Simulation summary

At the HSE06 level, a (101̄0)-oriented surface of W₂Fe₃Si (space group P6₃/mmc, #194) (film thickness 4.1 Å) shows a density of states within about 0.2 eV of the Fermi level of 0.502 states/eV per atom, a spin polarisation near the Fermi level of 39.70 % and a largest spin moment on one atom of 3.126 μB.
At the PBEsol level, Zr₆CN₂ (space group P3̄1m, #162) shows a density of states within about 0.2 eV of the Fermi level of 1.010 states/eV per atom.
According to HSE06, a (110)-oriented surface of CoGa₂Al₆ (space group Immm, #71) (film thickness 13.5 Å) has a density of states within about 0.2 eV of the Fermi level of 0.183 states/eV per atom.
According to PBEsol, the (100) surface of InCu3Au4Sn4 (space group C2/m) (19.9 Å film) has a density of states within about 0.2 eV of the Fermi level of 0.332 states/eV per atom.
At the LDA level, the (100) surface of LaSb2 (space group P4/nmm) (4.5 Å film) (remark: doubtful) shows a density of states within about 0.2 eV of the Fermi level of 0.465 states/eV per atom.
At the PBEsol+SOC level, a (110)-oriented surface of MnRuNiGa (space group F4̄3m, #216) (film thickness 4.1 Å) shows a density of states within about 0.2 eV of the Fermi level of 1.077 states/eV per atom, a largest spin moment on one atom of 3.512 μB and a largest orbital moment on one atom, in size of 0.052 μB.
According to r2SCAN-L, Ru₂ZnAl₃ (space group P4/mmm, #123) has a density of states within about 0.2 eV of the Fermi level of 0.276 states/eV per atom.
According to PBEsol, a (100)-oriented surface of monoclinic NaNiO₂ (film thickness 10.0 Å) has a density of states within about 0.2 eV of the Fermi level of 0.241 states/eV per atom, a spin polarisation near the Fermi level of -49.13 % and a largest spin moment on one atom of 0.690 μB.
At the LDA level, a (100)-oriented surface of MgSc₂Pt₂ (space group P4/mbm, #127) (film thickness 14.9 Å) (remark: doubtful) shows a density of states within about 0.2 eV of the Fermi level of 0.840 states/eV per atom.
At the mTASK level, a (110)-oriented surface of Ni₂CuAl₃ (space group P4/mmm, #123) (film thickness 6.1 Å) shows a density of states within about 0.2 eV of the Fermi level of 0.363 states/eV per atom.
According to PBEsol, a (100)-oriented surface of Ca₂Ir₂Ni (space group Immm, #71) (film thickness 10.8 Å) (remark: doubtful) has a density of states within about 0.2 eV of the Fermi level of 0.812 states/eV per atom.
At the HISS level, Ir₈Cu (space group I4/mmm, #139) shows a density of states within about 0.2 eV of the Fermi level of 0.713 states/eV per atom.
According to HSEsol, a (100)-oriented surface of ScTiP (space group P4/nmm, #129) (film thickness 13.0 Å) has a density of states within about 0.2 eV of the Fermi level of 0.731 states/eV per atom.
At the r2SCAN+D3(BJ) level, a freestanding sheet of NaOsOCl₄ (space group C2/m, #12) (1 monolayer) shows a density of states within about 0.2 eV of the Fermi level of 0.516 states/eV per atom.
At the r2SCAN level, a (110)-oriented surface of Rh₄CoAl₅ (space group P4/mmm, #123) (film thickness 8.3 Å) shows a density of states within about 0.2 eV of the Fermi level of 0.379 states/eV per atom, a spin polarisation near the Fermi level of -22.70 % and a largest spin moment on one atom of 1.154 μB.
At the HSE06+D3(BJ) level, a freestanding sheet of HfTi₂Te₆ (space group P3̄1m, #162) (2L) shows a density of states within about 0.2 eV of the Fermi level of 0.279 states/eV per atom.
At the HSE06 level, a (110)-oriented surface of CrRh₂Te₄ (space group C2/m, #12) (film thickness 11.3 Å) shows a density of states within about 0.2 eV of the Fermi level of 0.215 states/eV per atom, a spin polarisation near the Fermi level of 75.60 % and a largest spin moment on one atom of 3.649 μB.
According to PBEsol, the (110) surface of Pd2GeSi (space group P4mm) (4.8 Å film) has a density of states within about 0.2 eV of the Fermi level of 0.194 states/eV per atom.
According to PBEsol, BaRhIn₂ (space group Cmcm, #63) has a density of states within about 0.2 eV of the Fermi level of 0.515 states/eV per atom.
At the r2SCAN+SOC level, a (110)-oriented surface of Sr₂Ca₂Mg (space group I4/mmm, #139) (film thickness 8.8 Å) (remark: doubtful) shows a density of states within about 0.2 eV of the Fermi level of 1.155 states/eV per atom.
At the rMS-RPBEl level, AgAl (space group P4/mmm) shows a density of states within about 0.2 eV of the Fermi level of 0.336 states/eV per atom.
According to r2SCAN+SOC, the (101) surface of La4AgAl (space group P4/mmm) (10.9 Å film) has a density of states within about 0.2 eV of the Fermi level of 1.128 states/eV per atom.
At the OFR2 level, Fe₂Ir₅Ni₂ (space group C2/m, #12) (remark: not the ground state) shows a density of states within about 0.2 eV of the Fermi level of 1.175 states/eV per atom, a spin polarisation near the Fermi level of 2.56 % and a largest spin moment on one atom of 2.809 μB.
At the HSE06 level, a (101̄0)-oriented surface of LaCuIn (space group P6̄2m, #189) (film thickness 19.3 Å) shows a density of states within about 0.2 eV of the Fermi level of 0.597 states/eV per atom.
According to HISS, ScZrAl (space group I4mm, #107) has a density of states within about 0.2 eV of the Fermi level of 0.545 states/eV per atom and a mean Fermi velocity of 4.566 10⁵ m/s.
At the HSE06 level, a (010) slab of Nb₃MoRu₂ (≈13-Å-thick layer, film plane {110} in the underlying cubic frame, outermost Ru exchanged for Rh) shows a density of states within about 0.2 eV of the Fermi level of 0.431 states/eV per atom.
At the LDA level, a (001)-oriented surface of LaGa₃ (space group C2/m, #12) (film thickness 20.8 Å) shows a density of states within about 0.2 eV of the Fermi level of 0.308 states/eV per atom.
According to r2SCAN, a (0001) film of Pt2Cu (about 13 Å thick, with Ni for the outermost Pt) (remark: doubtful) has a density of states within about 0.2 eV of the Fermi level of 0.634 states/eV per atom.
At the PBEsol level, a (100)-oriented surface of Pt₈Ag (space group I4/mmm, #139) (film thickness 5.0 Å) shows a density of states within about 0.2 eV of the Fermi level of 1.448 states/eV per atom.
According to HSE06, a (101)-oriented surface of Zr₃NbCu₂ (space group P4/mmm, #123) (film thickness 9.3 Å) has a density of states within about 0.2 eV of the Fermi level of 0.718 states/eV per atom.
According to vdW-DF-cx, a (100)-oriented surface of ScNi₂Al₂ (space group P4/nmm, #129) (film thickness 3.8 Å) has a density of states within about 0.2 eV of the Fermi level of 0.698 states/eV per atom.
At the r2SCAN level, a freestanding sheet of Ag₂MoBr₆ (space group R3̄, #148) (1 monolayer) shows a density of states within about 0.2 eV of the Fermi level of 0.689 states/eV per atom, a spin polarisation near the Fermi level of 93.39 % and a largest spin moment on one atom of 1.974 μB.